Simulation summary

Q: What does HSE06 on r2SCAN geometries give for an O atom (bonded to 1 In and 2 Ga at 1.82 to 2.16 Å) in amorphous InGaZnO4 (defect-free, quenched sample 7) (remark: such values missed their lab check; a learned potential made the glass)?
A: The NQCC C_Q for ¹⁷O is 5.44 MHz.